We ran B2GP-PLYP-D3(BJ)//ωB97X-D3(BJ) on the gas-phase dissociative ionization e⁻ + CoEt(CO)4 → Co(CO)4⁺ + C2H5 + 2 e⁻ (remark: not checked against measurements; the double hybrid and the other functionals disagree; a ground state's spin is unsure) and found that its 0 K thermochemical limit for the reaction is 10.51 eV.